We ran r²SCAN+SOC on a neutral Se vacancy (site 2 of 3) in Pb4Sn3S4Se3 (Cm) (42-atom cell, from the pure elements) (remark: doubtful: it includes the strain energy of another functional's geometry) and found that its E<sub>f</sub> is 1.99 eV. We ran DFT (PBEsol) on KCs<sub>3</sub>H<sub>4</sub>S<sub>2</sub>Se<sub>2</sub> (P1, no. 1) and found that its formation enthalpy is -0.75 eV/atom. We ran r2SCAN meta-GGA on a Ti<sub>Sc</sub> center (next to 4 Ni, 1 Pd and 3 Zn) in ZnNi<sub>2</sub>PdSc<sub>4</sub> (R-3m, no. 166) (1 in 16) and found that its substitution energy E<sub>sub</sub> is 0.41 eV. We ran DFT (PBEsol) on the (010) surface plane of MnZrP (Pnma, no. 62) (5.4 Å film) and found that its density of states N(E) averaged over approximately E<sub>F</sub> ± 0.2 eV is 0.791 states/eV per atom, its spin polarisation in the vicinity of the Fermi level is -16.04 % and its maximum atom-resolved spin moment is 2.836 μB. When a neutral Sn vacancy (site 2 of 4) in Sn2Ge5 (P1) (28-atom cell) is calculated with DFT (PBEsol), the density of states N(E) averaged over approximately E<sub>F</sub> ± 0.4 eV is 0.297 states/eV per atom. We ran DFT-LDA on a neutral v<sub>Pd</sub> center in Al<sub>5</sub>PdY (P4/mmm, no. 123) (28-atom cell) and found that its density of states N(E) averaged over approximately E<sub>F</sub> ± 0.4 eV is 0.339 states/eV per atom. When the (010) surface plane of ZrAuInTe<sub>3</sub> (P2<sub>1</sub>/m, no. 11) (4.1 Å film) is calculated with DFT (PBEsol), the ionization potential is 5.41 eV. When V substituting for Cr in CrRu2Sn (R-3m) (1 in 8) is calculated with PBEsol+DMFT, the max. long-lived d moment (PM state) is 2.831 μB and the largest instantaneous d-shell moment m<sub>inst</sub> is 3.190 μB.